Computed values

With DFT (r2SCAN), we obtain for hafnium diantimonide(101) surface [I4/mcm, tetragonal] (slab thickness = 6.8 Å) a work function Φ of 4.49 eV.